{"formula": "the aqueous cleavage of the Si-O bond of Si(OH)3-OB(OH)2 (a cluster model of borosilicate glass) by HF2⁻ with NH4⁺", "case": "3 further explicit waters, etchant at 1 mol/L, its parts already together, associative path", "xc": "ωB97M-V/SMD//B3LYP-D4", "remark": "this method missed its lab check", "electronic energy ΔE of the prereaction complex referenced to the free reactants [kJ mol⁻¹]": -56.2, "electronic energy change from the separated reactants to the first transition state (forming the Si-F bond) [kJ mol⁻¹]": -33.1, "electronic energy of intermediate 1 (adduct) referenced to the infinitely separated reactants [kJ mol⁻¹]": -60.4, "ΔE(TS2, 2 H transfers) relative to separated reactants [kJ mol⁻¹]": -35.1, "electronic energy of the second reaction intermediate (adduct) measured from the reactants at infinite separation [kJ mol⁻¹]": -54.1, "electronic energy ΔE of the third TS (rupture of the Si–O bond) measured from the isolated reactants [kJ mol⁻¹]": -54.4}
{"formula": "reaction MoH2Cp2* → MoH2(Cp)* + (Cp)* on Mo(110) precovered with 10.3 CO per nm²", "case": "supercell area of 1.75 nm²", "xc": "rev-vdW-DF2", "remark": "this method missed its lab check on clean surfaces' barriers; an adsorbate's ring lies on the surface, and has nearly left its metal; an adsorbed state may be short-lived; the saddle has no imaginary mode on a rigid slab", "intrinsic activation energy of the surface step, from the adsorbed reactant [eV]": 0.57}
{"formula": "Si2Cl6* ⟶ SiCl2SiCl3* + Cl* on a 7.6 nm⁻² Si-precovered, Si-terminated IrSi(011) surface (b < a < c)", "case": "supercell area of 1.57 nm²", "xc": "r²SCAN+rVV10//rev-vdW-DF2", "remark": "the same calculation in rev-vdW-DF2 missed its lab check on clean surfaces' barriers; it binds differently on the clean surface", "ΔΔE_TS (covered − clean, each vs. gas phase) [eV]": -0.46}
{"formula": "homogeneous gas-phase protolytic reaction between Al(CH3)2Cl and CH3CH2OH producing Al(CH3CH2O)(CH3)Cl and CH4", "xc": "r²SCAN-D4//ωB97X-D3(BJ)", "enthalpy of reaction at 298 K [kJ mol⁻¹]": -144.5}
{"formula": "IrAl", "sg": "Pm-3m", "case": "Zn migration by the vacancy mechanism, on Al's site, paired with a vacancy of Al", "xc": "PBEsol on r²SCAN geometries", "remark": "not checked against measurements; an upper bound; activation energies built on it missed their lab check", "activation energy for migration in three dimensions [eV]": 2.38, "highest saddle-point energy for solute jumps, relative to the most stable solute–vacancy pair [eV]": 1.99}
{"formula": "beta-Si3N4", "case": "Ge incorporated on the Si sublattice paired with Ge incorporated on the Si sublattice, charge -2, atom: N with 1 Si at 1.68 Å and 2 Ge at 1.78 to 1.97 Å, 1.8 Å from the defect", "xc": "HSE06 ΔSCF on r²SCAN geometries", "remark": "such values missed their lab check", "nitrogen 1s core-electron binding energy minus its value at the same site in the defect-free lattice [eV]": -2.00, "N 1s BE shift referenced to the mean over N sites in the pristine host [eV]": -1.90}
{"formula": "adsorbate-free NiAl(110)", "case": "ordered monolayer of the carboxylic acid C19H38O2 (R-COOH → RCOO* + ½ H2, R = octadecyl)", "xc": "BEEF-vdW on rev-vdW-DF2 geometries", "remark": "this kind of calculation missed its lab check", "grafting density σ with the lower energy per molecule (tested at 3.46 and 4.33) [molecules/nm²]": 3.46}
{"formula": "atomic N on the Si/Ti-terminated Ti5Si3(0001) surface", "case": "the most weakly bound atom of an adsorbed layer of 4.2 N atoms/nm² (2 per cell), with the others left on the surface, most stable site", "xc": "rev-vdW-DF2", "remark": "metastable, as a structure with one of the layer's atoms under the surface lies lower", "maximum host-atom displacement induced by all N atoms in the cell [angstrom]": 0.48, "lattice distortion energy of the host per cell, induced by all N atoms together [eV]": 0.89}
{"formula": "zincite (ZnO)", "case": "S incorporated on the O sublattice, charge state +1, total spin 1/2, approximate point group C1", "xc": "HSE", "remark": "this charge is never the stable one; not fully relaxed; probably depends on the cell's size; sensitive to the k-mesh", "total net spin on oxygen atoms [electrons]": 0.60, "total net spin on sulfur atoms [electrons]": 0.29, "total net spin on zinc atoms [electrons]": 0.11}
{"formula": "*CH3O → *HCHO + *H on the Hf/N-terminated HfN(100) facet", "xc": "RPBE//rev-vdW-DF2", "remark": "not checked against measurements", "reaction energy for separately adsorbed reactants and products [eV]": 0.39}
{"formula": "gaseous RhF(OH)", "case": "name: fluoro(hydroxo)rhodium", "xc": "G0W0@ωB97X-D3(BJ)//ωB97X-D3(BJ)", "remark": "not checked against measurements", "vertical ionization energy from occupied level 7 (counted from the HOMO, degenerate levels as one) [eV]": 12.4, "vertical ionization energy from occupied level 8 (counted from the HOMO, degenerate levels as one) [eV]": 13.5, "vertical ionization energy from occupied level 9 (counted from the HOMO, degenerate levels as one) [eV]": 13.8, "vertical ionization energy from occupied level 10 (counted from the HOMO, degenerate levels as one) [eV]": 14.8, "vertical ionization energy from occupied level 11 (counted from the HOMO, degenerate levels as one) [eV]": 15.2, "vertical ionization energy from occupied level 12 (counted from the HOMO, degenerate levels as one) [eV]": 15.5}
{"formula": "reaction TiCpCl3(g) + 7/2 SiH3CH3(g) → TiSi2(s) + 3/2 SiCl2(g) + 17/4 C2H2(g) + 35/4 H2(g)", "xc": "rev-vdW-DF2", "remark": "this method missed its lab check, putting depositions too far uphill", "E_elec(products) − E_elec(reactants) [eV]": 14.77, "reaction free energy at 200 °C with each gas at 1 bar [eV]": 7.35, "reaction free energy at 300 °C with each gas at 1 bar [eV]": 6.07, "reaction free energy at 400 °C with each gas at 1 bar [eV]": 4.76}
{"formula": "am-In2O3", "case": "O atom (bonded to 3 In at 2.06 to 2.25 Å), undefected host, quenched structure no. 7", "xc": "HSE06 on r²SCAN geometries", "remark": "such values missed their lab check; a learned potential made the glass", "¹⁷O quadrupole coupling C_Q (eQV_zz/h) [MHz]": 5.31}
{"formula": "gaseous ScH(OiPr)2", "case": "name: hydridodiisopropoxoscandium", "xc": "G0W0@ωB97X-D3(BJ)//ωB97X-D3(BJ)", "remark": "not checked against measurements", "vertical ionization energy from occupied level 7 (counted from the HOMO, degenerate levels as one) [eV]": 13.9, "vertical ionization energy from occupied level 8 (counted from the HOMO, degenerate levels as one) [eV]": 14.8, "vertical ionization energy from occupied level 9 (counted from the HOMO, degenerate levels as one) [eV]": 15.4, "vertical ionization energy from occupied level 10 (counted from the HOMO, degenerate levels as one) [eV]": 16.2, "vertical ionization energy from occupied level 11 (counted from the HOMO, degenerate levels as one) [eV]": 19.2, "vertical ionization energy from occupied level 12 (counted from the HOMO, degenerate levels as one) [eV]": 22.5}
{"formula": "Si-N bond-breaking reaction in wet etching of silicon nitride by aqueous F⁻ (cluster model Si(OH)3-NHSi(NH2)3)", "case": "plus 3 explicit H2O, etchant conc. 1 M, proceeding associatively", "xc": "ωB97M-V/SMD//B3LYP-D4", "remark": "this method missed its lab check", "product-complex free energy at 25 °C, referenced to the free reactants [kJ mol⁻¹]": 2.3}
{"formula": "tetragonal SrTiO3", "case": "Al incorporated on the Ti sublattice, total magnetic moment 2 μB for q = +1 and 1 μB for q = 0", "xc": "DD-r²SCAN + one-dimensional multiphonon theory with HSE06 coupling", "remark": "one charge is never the lowest (negative U); the carrier changes its orbital on the way; depends on the cell's size; may include a distortion of the host itself; from an extrapolated curve; other routes probably dominate; such values missed their lab check badly, and real capture can be far faster", "σn(T = 300 K) for direct multiphonon capture of an electron at a defect of charge +1 [cm²]": 2.4e-23}
{"formula": "amorphous SiO2 (4.1 OH/nm²)", "case": "etch step (*O)2Si(OH)2 + H2O(g) + H2O(g) → (*O)Si(OH)3 + *OH + H2O(g) (H2O breaking the Si-O back bond, with a second H2O as the proton's relay), initial Si site coordination: 4 O at 1.60/1.63/1.64/1.64 Å, A_cell = 1.45 nm²", "xc": "rev-vdW-DF2//r²SCAN+rVV10", "remark": "not checked against measurements; one patch of a glass that a learned potential made; one site of one small amorphous model; the surface is metastable, as it has a lower form", "overall reaction energy, separated reactants to separated products [eV]": -0.13, "best-site net reaction energy including product desorption, relative to the separated reactants [eV]": -0.49, "energy change from the separated reactants to the products as adsorbed, desorption not included [eV]": -0.82}
{"formula": "4H-SiC", "sg": "P63mc", "case": "Al on C's site, 4H polytype, hexagonal (h) C site, charge +4, 1 unpaired electron, Al relaxed off the site, like an interstitial beside a vacancy, no free-carrier scattering, 1e20 defects/cm³", "xc": "HSE06 (partly with r²SCAN force constants) + T-matrix and Boltzmann transport", "remark": "the same calculation in r2SCAN missed its lab check on dopants that give free carriers; leaves out scattering by the defect's spin or reorientation; rough, as its electronic state depends on the k-points", "mean phonon-defect scattering rate at 2 THz (mass perturbation only) [ns⁻¹]": 0.021, "mean phonon-defect scattering rate at 3 THz (mass perturbation only) [ns⁻¹]": 0.11, "mean phonon-defect scattering rate at 4 THz (mass perturbation only) [ns⁻¹]": 0.38, "mean phonon-defect scattering rate at 6 THz (mass perturbation only) [ns⁻¹]": 2.5, "mean phonon-defect scattering rate at 8 THz (mass perturbation only) [ns⁻¹]": 16, "mean phonon-defect scattering rate at 12 THz (mass perturbation only) [ns⁻¹]": 11}
{"formula": "cubic Y2O3", "case": "interstitial In, most stable configuration on the diffusion path", "xc": "HSE", "remark": "not checked against measurements", "lowest principal value of the defect elastic dipole, q = +1, Fermi energy at the valence-band maximum (expansion positive) [eV]": 14.2, "middle principal elastic dipole moment at charge +1, Fermi level at VBM (sign convention: positive expands the crystal) [eV]": 14.2, "highest elastic dipole principal value for the defect with charge +1, Fermi level at the top of the valence band (expansion positive) [eV]": 25.6}
{"formula": "beta-Ga2O3", "sg": "C2/m, no. 12", "case": "Si incorporated on the Ga sublattice paired with N incorporated on the O sublattice, charge 0, at a 4-fold site of O and a 4-fold site of Ga, Cs symmetry, local vibrational mode: the 3rd highest of 4", "xc": "HSE06 at r²SCAN's lattice", "remark": "its lab check passed, but had no case like this; may lie within the host's longitudinal optical band", "harmonic vibrational wavenumber [cm^-1]": 837}
{"formula": "bilayer of HfSSe (S-Hf-Se from the bottom) on HfSSe (Se-Hf-S from the bottom) midway between AcB CbA and AcB AcB stacking", "case": "anion positions in capital letters, lowest atomic plane first", "xc": "optB86b-vdW", "remark": "not checked against measurements; sensitive to the choice of valence shells", "energy relative to AcB CbA stacking [meV per unit cell]": 0.44, "distance from the top atomic plane of the lower layer to the bottom atomic plane of the upper layer [angstrom]": 3.109}
{"formula": "gaseous Pt(CO)3(py)", "case": "name: tricarbonyl(pyridine)platinum", "xc": "PBE0-D3(BJ)//ωB97X-D3(BJ)", "remark": "not checked against measurements", "IE_v [eV]": 8.07, "first adiabatic ionization energy [eV]": 7.04, "adiabatic electron affinity (optimised anion fragmented but still loosely held together) [eV]": 1.42, "vertical electron detachment energy of the weakly bound anionic fragment complex [eV]": 1.83}
{"formula": "gaseous Pt(vtms)(CO)2", "case": "name: dicarbonyl(vinyltrimethylsilane)platinum", "xc": "binary-encounter-Bethe (BEB) theory on Hartree-Fock orbitals with an ωB97M-V threshold", "remark": "not checked against measurements", "total electron impact ionisation cross-section at 70 eV [Å²]": 26.9, "total electron impact ionisation cross-section at 100 eV [Å²]": 26.5, "total electron impact ionisation cross-section at 200 eV [Å²]": 21.5, "total electron impact ionisation cross-section at 500 eV [Å²]": 12.8, "total electron impact ionisation cross-section at 1000 eV [Å²]": 7.83}
{"formula": "Si (Fd-3m) doped with 1.56 at.% substitutional O (7.7×10²⁰ cm⁻³)", "case": "neutral dopant superlattice, r2SCAN cell parameters of the undoped host, mm2 (C2v) symmetry at the dopant, SOC excluded", "xc": "r²SCAN", "remark": "not checked against measurements", "conduction band edge shift ΔEc on doping (lowest split level) [eV]": 0.024, "spectral weight of the lowest sublevel of the split CBM [%]": 83, "shift of the second-lowest split CBM level upon doping [eV]": 0.166, "spectral weight of the second-lowest CBM-derived level [%]": 11}